- α-cristobalite SiO2(101) with 4.9 single silanols per nm², reaction O-HfCl3* + NH3 → O-HfCl2(NH2)* + HCl (co-reactant's ligand exchange; following O-H* + HfCl4 → O-HfCl3* + HCl; the grafted Hf is bonded to one O and one OH of the surface), 1.63 nm² cell: transition-state theory on r²SCAN+rVV10 (remark: this method missed its lab check on barriers; the products lie above the transition state; the saddle may be that of another motion) common logarithm of the barrier-crossing frequency per free site, in s⁻¹, from the gas at 1 Torr and 300 °C -1.9, common logarithm of the barrier-crossing frequency per free site, in s⁻¹, from the gas at 1 Torr and 400 °C -1.0, log10[k(100 °C)/s⁻¹], starting from the adsorbed state -9.3, log10[k(200 °C)/s⁻¹], starting from the adsorbed state -4.3, log10[k(300 °C)/s⁻¹], starting from the adsorbed state -1.0, log10[k(400 °C)/s⁻¹], starting from the adsorbed state 1.3
- Al3Sc, (2 4 3) surface, L12 structure, unreconstructed, vicinal to (111), lowest-energy edge termination in PBEsol at midway chemical potentials, whose least coordinated atom is Sc with 6 neighbours, with 0.33 more Sc atoms per period than the crystal and its terraces would have: RPBE on rescaled PBEsol geometries (remark: not checked against measurements) surface energy per unit area (chemical potentials midway between the pure elements' limits) 1.29 J m-2
- amorphous InGaZnO4, O atom (of a hydroxyl; neighbours Ga at 2.09 Å (which has 5 O), In at 2.11 Å (5 O), Zn at 2.23 Å (5 O); H at 0.991 Å; 0.99 Å from the defect) at interstitial H (charge +1; as a hydroxyl; nearest metals In at 2.5 Å, Ga at 2.6 Å, Ga at 2.7 Å, Zn at 2.7 Å and In at 3.0 Å): DFT-r2SCAN (remark: not checked against measurements; a learned potential made the glass; without the cell's charged background, about 0.2 eV higher per unit of positive charge; with the core hole its sign may differ) initial-state chemical shift of the O 1s binding energy from its mean in the defect-free film 0.90 eV, initial-state contribution to the O 1s binding energy shift, referenced to the same atom with no defect present 1.56 eV
- hydroxyl-terminated wurtzite ZnO(0001) with bridging OH at a surface density of 5.6 nm⁻², surface Zn atom (bonded to 4 O, and to O of the adsorbate; 1.1 Å below the adsorbate-free surface's top heavy atom) beside reacted acetic acid (split into C2H3O2 (on Zn) and H (on O)), coverage 0.92 × 10¹⁴ cm⁻²: r²SCAN ΔSCF on r²SCAN+rVV10 geometries (remark: the slab has an unscreened polarization field; the slab's own field lowers the top's lines by roughly 0.2 eV against the substrate's; other products may be lower) Zn 2p3/2 chemical shift referenced to the substrate's own Zn 2p3/2 line 0.24 eV, Zn 2p3/2 core-level shift excluding final-state screening, relative to the same line of the substrate -0.12 eV
- a shorted capacitor of wurtzite AlN (0001) between Ti-ended TiB2(0001) electrodes, 8 cation planes thick, AlB2-type TiB2 strained to fit the film, abrupt single-domain model, at the interface that the polarization points toward: r²SCAN+rVV10 (remark: not checked against measurements) areal density of contacts between aluminum in the film and titanium in the electrode 36.0 per nm², minimum Al(film)–Ti(electrode) interatomic distance d_min 2.88 Å, average Al(film)–Ti(electrode) bond length 2.88 Å
- gaseous CoCp(C2H4)⁺, quartet, cation of: (cyclopentadienyl)(ethylene)cobalt: r²SCAN-D4//ωB97X-D3(BJ) (remark: the doublet is spin-contaminated, so the true gap may differ much) doublet–quartet electronic energy gap (E_D − E_Q) 0.08 eV
- gaseous SOF2, name: thionyl fluoride: CCSD(T)//ωB97X-D3(BJ) (remark: not checked against measurements) vertical IE 12.67 eV, adiabatic ionisation potential (AIP) 12.20 eV, vertical detachment energy of the anion 3.45 eV
- a 4-atom Al cluster on monolayer WSe2, lowest form found, unreacted with the surface: r²SCAN+rVV10 (remark: this method missed its lab check; the program warned about an electronic state) E_b/n relative to isolated adatoms (positive = attractive) 1.02 eV, energy to remove one atom from the cluster as an isolated adatom 1.89 eV
- the reaction Ru(EtCp)(dmpd)* → Ru(EtCp)* + dmpd* on Ru(0001), dmpd: 2,4-dimethylpentadienyl: harmonic transition-state theory on r²SCAN+rVV10//rev-vdW-DF2 (remark: the same calculation in rev-vdW-DF2 missed its lab check on barriers; an adsorbed state has a lower form, perhaps behind a barrier; only an estimate, as no saddle converged) log10 of the forward rate constant in s⁻¹ at 200 °C 4.3, log10 of the forward rate constant in s⁻¹ at 300 °C 5.8, log10 of the forward rate constant in s⁻¹ at 400 °C 6.8
- NH3 adsorbed on C49 TiSi2(021) with Si termination (a < c < b setting): rev-vdW-DF2 (remark: this method missed its lab check) binding energy to the surface (negative if bound) -0.76 eV
- Si2W (I4/mmm), random distribution of interstitial hydrogen, c = 3.2/100 per lattice site, no phonons, direction-averaged: r²SCAN + Kubo-Greenwood on PBEsol geometries (remark: not checked against measurements; the extrapolation to zero broadening is over 20% unsure; the cells have too few levels near the Fermi level for a sure extrapolation; may be somewhat high, as the method gives the perfect crystal a resistivity too; the host has few or slow carriers, so it may be off severalfold) residual (zero-temperature) resistivity 4.1 μΩ cm, residual resistivity per unit defect concentration 1.3 μΩ cm per % of sites
- gas-phase dissociative ionization e⁻ + SiH2=NH → SiHNH⁺ (rearranged) + H + 2 e⁻, parent molecule: silanimine: CCSD(T)//ωB97X-D3(BJ) (remark: not checked against measurements) thermodynamic threshold (T = 0 K) 9.47 eV
- diamond cubic Si (Fd-3m), interstitial nitrogen complexed with interstitial oxygen, charge 0, spin 1/2, about Cs symmetry, nucleus: Si with 4 Si at 2.36 to 2.43 Å, 5.63 Å from the atom with the most spin: DD-PBE0 on HSE06 geometries (remark: this charge is never the stable one; the isotropic part lacks core polarization) ²⁹Si a_iso -82.6 MHz, ²⁹Si anisotropic HFCC A_aniso (A∥ = A_iso + 2A_aniso) -5.44 MHz
- an isolated pair of neutral Ge and Hf atoms, lowest electronic state found, classical scattering by the repulsive part of the potential, by centre-of-mass energy: scalar-relativistic CCSD(T) (remark: not checked against measurements; less sure, as one determinant describes the pair poorly) diffusion cross section at 100 eV 4.57 Å²
- hydroxyl-terminated MgO(111) with 13.1 bridging OH groups per square nanometer, surface O atom (bonded to 3 Mg, and to Mg of the adsorbate; level with the adsorbate-free surface's top heavy atom) beside the adsorbed product of the step O-H* + MgCp2 → O-Mg(C5H5)* + CpH, coverage 1.09 × 10¹⁴ cm⁻²: r²SCAN ΔSCF on r²SCAN+rVV10 geometries (remark: its lab check passed, but had no case like this; the product may have lower forms) O 1s binding energy (referenced to the vacuum level of the adsorbate-free surface, calibrated to one measured line) 531.25 eV, O 1s chemical shift referenced to the substrate's own O 1s line -0.98 eV, O 1s core-level shift excluding final-state screening, relative to the same line of the substrate -1.06 eV, final-state term of ΔE_B(O 1s) relative to the substrate peak 0.08 eV
- CH2NH adsorbed on the Si-terminated CoSi2(111) surface: r²SCAN+rVV10//rev-vdW-DF2 (remark: the same calculation in rev-vdW-DF2 missed its lab check on binding energies) harmonic free energy of adsorption at 10 Pa and 200 °C -0.53 eV, harmonic free energy of adsorption at 10 Pa and 300 °C -0.25 eV, harmonic free energy of adsorption at 10 Pa and 400 °C 0.02 eV